Calculated properties

Task: estimate the hybrid DFT (HSE06) result for a regular Si-Si bond with added F near the interface of SiO2 on Si(001) (0.2 Å into the amorphous SiO2 from interface 2) (remark: one site in one model; shallow levels aren't counted; the passivant doesn't stay bonded at the defect).
Answer: stable charge with the Fermi level at the VBM of Si 1 e and stable charge with the Fermi level at the CBM of Si -1 e